DFT results

Formula; Symmetry; System; Theory; Remark; Result
Ge2Ni2TiZr; R3m; (11-20)-oriented surface, film 8.1 angstroms in thickness; N12; doubtful: it includes the strain energy of another functional's geometry; surface energy 2.25 J/m2
MgNOSc; P4/mmm; neutral oxygen-site vacancy, supercell of 32 atoms; r2SCANh; doubtful; calculated widest gap near the Fermi level 0.939 eV
C5CrTi3Zr; R3m; neutral zirconium-site vacancy, supercell of 40 atoms; r²SCAN; -; "mean outward shift of the defect site's first shell of neighbours -0.008 Å; largest shift of a host atom 0.218 Å"
Ga5N3P2; R3m; neutral phosphorus antisite on the gallium site (site 3 of 5), pure-element reservoirs, 30-atom supercell; mBEEF; doubtful: it includes the strain energy of another functional's geometry; formation energy 1.69 eV
O4WZn2; C2/c; (0 0 1)-oriented surface, film 8.7 angstroms in thickness; SOGGA; doubtful: the cells may differ in a second way, such as a distortion that only some of them made, so their differences needn't come from the stated change; ionization energy 5.14 eV
AlAs4Ga6Sb3; P1; tin substitutional on arsenic (site 2 of 4), sublattice concentration 1/8; r²SCAN; -; "lattice constant a 4.146 Å; lattice constant b 7.233 Å; lattice constant c 12.59 Å; mean distance from the doped site to its 4 nearest neighbours 2.601 Å; change in volume per atom 1.728 %"
KTe2Zr; R3m; -; HISS+SOC; -; "density of states within about 0.2 eV of the Fermi level 0.492 states/eV per atom; mean Fermi velocity 4.669 10⁵ m/s"
Fe2Pt3; Fdd2; (100) surface, 9.2 Å film; r²SCAN; -; surface energy 1.54 J/m2
CuIn2Pd5; Pbam; neutral palladium-site vacancy (site 3 of 3), pure-element reservoirs, 32-atom supercell; SG4; doubtful: it includes the strain energy of another functional's geometry; formation energy 1.63 eV
Nb2Co; -; (101) film, about 10 Å thick, with Fe for the outermost Co; DFT-LDA; -; density of states within about 0.2 eV of the Fermi level 1.227 states/eV per atom
Bi2LaPd; C2/m; tin substitutional on bismuth (4-fold site), sublattice concentration 1/16; GGA-PBEsol; -; substitution energy -0.26 eV
HfSe8Ti2Zr; -; 2D sheet; DFT-LDA; doubtful: it includes the strain energy of another functional's geometry; energy of mixing from HfTiSe4 and ZrTiSe4 as such sheets 0.114 meV/atom
Cu2CdGeS3Se; Cm; -; GGA-PBEsol; -; elastic Debye temperature 290.2 K
Cd2SnS2Se; P3m1; neutral Sn vacancy, 24-atom cell; r²SCAN; -; "mean outward shift of the defect site's first shell of neighbours -0.025 Å; largest shift of a host atom 0.169 Å"
Ag5CuSn2; Fmm2; neutral silver-site vacancy (site 2 of 5), pure-element reservoirs, 32-atom supercell; GGA-PBEsol; -; formation energy 0.56 eV
CaCu2In; Pmma; (001) surface, 14.3 Å film; HISS; -; calculated band gap 0.00 eV